DFT results

## ullmannite-type IrBiSe
HSE12s+SOC results
calculated band gap: 1.1 eV

## LiMgCu12Al2 [Imm2]
r²SCAN results
calculated band gap: 0.0 eV

## B19 MoRh (1 0 0), 8.8 Å slab
HSE06 results
calculated band gap: 0.0 eV
experimental value: bulk MoRh (phase not stated): band gap 0 eV (a metal, no gap)

## AsSe₂ [C2/m, No. 12]
HSE12s results
calculated band gap: 1.1 eV

## ScAg₅ [Amm2, No. 38]
r²SCAN results
calculated band gap: 0.0 eV

## CaNiIn₄ (1 1 0) [Cmcm, No. 63], 4.2 Å slab
r2SCAN+rVV10 results
calculated band gap: 0.0 eV

## MgScRhPd [F-43m], (110) surface, 6.7 Å film
HSE06 results
calculated band gap: 0.0 eV

## In3Al2N4As [Cm]
BLYP results
calculated band gap: 0.0 eV

## HgZnSeTe (1 1 0) [Pmn2₁, No. 31], 7.7 Å slab
HSE06 results
calculated band gap: 1.9 eV

## Mg3VRh4 [P4/mmm], (110) surface, 10.8 Å film
SCAN+rVV10 results
calculated band gap: 0.0 eV

## Mg2CdHf3N6 [P31m]
AK13 results
calculated band gap: 3.0 eV

## YGaGe (112̄0) [P3m1, No. 156], 4.1 Å slab
HSE06 results
calculated band gap: 0.0 eV

## BaAu₂SnS₄ [I222, No. 23]
evGW0@r2SCAN results
calculated band gap: 2.2 eV

## La2ZnPtO6 [R-3], (11-20) surface, 11.4 Å film
r²SCAN results
calculated band gap: 1.0 eV

## NbCoSi [P4/nmm]
TM results
calculated band gap: 0.0 eV

## CaMgYZn (1 1 0) [P4mm, No. 99], 12.6 Å slab
r²SCAN results
calculated band gap: 0.0 eV

## Cs₄RhO₄ [I4/m, No. 87]
HSE06 results
remark: not the ground state
calculated band gap: 2.4 eV

## Mg5VRh6 [Cmmm], (010) surface, 19.4 Å film
N12 results
calculated band gap: 0.0 eV

## Mg₂Pt₄Pd₂B, (101) slab, approximately 9 Å thick, {111} in cubic notation
PBEsol results
calculated band gap: 0.0 eV

## AgAu₃Al₄S₂Te₆ [P1, No. 1]
r²SCAN results
calculated band gap: 1.6 eV

## Ag₂CuInSe₄ [I4̄2m, No. 121]
PBEsol results
calculated band gap: 0.0 eV

## SrMoNiP₂ (1 0 0) [I4̄m2, No. 119], 7.8 Å slab
PBEsol results
calculated band gap: 0.0 eV

## Au₂Bi₃ (0001) [P6₃/mmc, No. 194], 6.7 Å slab
HSE06 results
calculated band gap: 0.0 eV

## AuCu₃ (1 0 0) [I4/mmm, No. 139], 5.6 Å slab
HSE06 results
calculated band gap: 0.0 eV
experimental value: bulk AuCu3 (phase not stated): band gap 0 eV (metallic, no gap)

## Ba₂NiPtO₆ [P3m1, No. 156]
HSE06 results
calculated band gap: 2.4 eV

## Y6Cu4AgAu [I4/mmm]
HSE06 results
calculated band gap: 0.0 eV

## Rb₂Au₂SeTe (0 1 0) [Amm2, No. 38], 7.0 Å slab
HSEsol results
remark: doubtful: the cells may differ in a second way, such as a distortion that only some of them made, so their differences needn't come from the stated change
calculated band gap: 2.5 eV

## ScTiN (1 0 0) [Pnma, No. 62], 10.6 Å slab
HSE06 results
calculated band gap: 0.0 eV

## MgMnBi₂S₄Br₂ (0 1 0) [C2/m, No. 12], 7.8 Å slab
HISS results
remark: not the ground state
calculated band gap: 3.1 eV

## HfZr3Nb, (010) film, about 14 Å thick (on the ordered crystal's own axes), with Ti for the outermost Zr
r²SCAN results
calculated band gap: 0.0 eV

## AgCuAl (0 1 0) [P2₁/m, No. 11], 6.6 Å slab
vdW-DF-C09 results
calculated band gap: 0.0 eV

## V₂Al₃ (1 1 0) [P4₁32, No. 213], 9.4 Å slab
HSE06 results
calculated band gap: 0.0 eV